DFT results

r2SCAN meta-GGA predicts that MoNiB2 (Pnma) has a formation energy from the elements of -0.4 eV atom⁻¹.

DFT (PBEsol) predicts that Sr2UCuAgS5 (Cm) has a cell volume per atom of 22 Å³ per atom.

DFT (PBEsol) predicts that a (10-10) slab of UCoAl (P-62m) (t_film = 16.7 Å) has a γ_surf of 2.1 J m⁻².

r2SCAN+D3(BJ)-ATM gives neutral H in an interstitial position (H_i) in La2AsTe (R-3m) (28-site supercell, all Δμ = 0 relative to the elemental phases) a defect formation enthalpy ΔHf of -0.1 eV.

r2SCAN+SOC predicts that a (010) slab of Ga3NAsSb (Imm2) (t_film = 7.8 Å) has a WF of 3.9 eV.

HSE06 hybrid DFT gives a (11-20) slab of In2Ga2PSb3 (R-3m) (t_film = 7.9 Å) (remark: doubtful: it includes the strain energy of another functional's geometry) a γ_surf of 0.3 J m⁻².

DFT (PBEsol) gives a P-on-C substitution (PC) in La6In2CO (Fm-3m) (1 in every 4 substituted) a D(E) averaged from about 0.4 eV below to about 0.4 eV above EF of 0.603 states/eV per atom.

HSE06 hybrid DFT predicts that MnCoO4 (Imma) has a magnetic moment of 0.7 Bohr magnetons per atom.